compound	symmetry	case	functional	remark	work function φ [eV]
Janus PtSSe	P3m1, trigonal	isolated sheet, 3 layers	r²SCAN+rVV10	doubtful	4.48
intermetallic Fe$_2$PtPd(110) surface	Pmmm, orthorhombic	4.3 Å film	DFT (PBE)	-	4.85